| crystal | case | theory | remark | effective correlation energy U_eff [eV] |
|---|---|---|---|---|
| interstitial O in a-InGaZnO4 at a reduced density of 5.24 g/cm³ | at a site where it rests at charge 0 as a peroxide ion, with O bonded to Zn at 1.96 Å, Zn at 2.10 Å, In at 2.23 Å, and O bonded to Zn at 2.01 Å, In at 2.32 Å | DD-PBE0 | a learned potential made the glass; not checked against measurements, and a related check on crystals missed; a single hole may be bound too weakly; one site in one model | -0.62 |